DFT results

[PBEsol] (010) FeMnS3 surface (P21/m), 8.1 Å thick layer (remark: doubtful): magnetization M = 0.31 μ_B/atom